Compound & Symmetry & Functional & Remark & Result \\
\hline
orthorhombic GaCd$_{2}$AgS$_{4}$ & Pmn2$_{1}$, orthorhombic & DFT (LDA) & - & formation energy -0.58 eV/atom \\
orthorhombic InGdBa$_{2}$Se$_{5}$ & Cmc2$_{1}$, orthorhombic & revPBE+D3 & in its own antiferromagnetic order & magnetic moment 0.00 μB/atom \\